Simulation summary

We ran r²SCAN on Y2InNpO8 (Cmmm) and found that its average Bader volume of Y is 12.6 Å3, its average Bader volume of In is 13.0 Å3, its average Bader volume of Np is 13.2 Å3 and its average Bader volume of O is 15.0 Å3.

When Sr3Ni4In2 (C2/m) is calculated with r²SCAN, the average Bader volume of Sr is 20.8 Å3, the average Bader volume of Ni is 21.5 Å3 and the average Bader volume of In is 27.7 Å3.